We ran r2SCAN on C at the Σ5 (001) twist GB in bcc W (area per solute atom of 1.00 nm²) (remark: this method missed its lab check) and found that its segregation energy from an interstitial site in bulk W (negative if bound) (most stable site) is -3.87 eV.